Fe2Co4AlGaC2 (I4/mmm)
functional: MACE-MPA-0 (machine-learned potential)
Θ_D (elastic): 558.3 K

Ag2CdSiSe2S2 (Pc)
functional: LAK
remark: doubtful: it includes the strain energy of another functional's geometry
heat of formation: -0.6 eV per atom